Computed values

Compound & Symmetry & Case & Functional & Remark & Result \\
\hline
Ge1 Mn1 O5 Y1 & No. 2 & neutral Y vacancy ($\mathrm{V_{Y}}$), supercell size: 32 atoms, reference: pure elements & GGA-PBEsol & - & formation energy 7.93 eV \\
pyrite platinum pernitride & - & Sc dopant on a Pt site ($\mathrm{Sc_{Pt}}$), site fraction 1/8 & r²SCAN & - & substitution energy -2.71 eV \\
Ni5Ga2Si & I4/mmm & neutral Si-on-Ni antisite (next to 8 Ni and 4 Si), 32-atom cell & GGA-PBEsol & doubtful: the average over energy may be far from the value at the Fermi level itself, and can even change the other way & density of states within about 0.4 eV of the Fermi level 0.526 states/eV per atom \\
Ca1 F6 Rb2 Zn1 & No. 225 & S dopant on a F site ($\mathrm{S_{F}}$), site fraction 1/24 & GGA-PBEsol & - & net spin moment of the cell 1 μB; largest spin moment on one atom 0.534 μB \\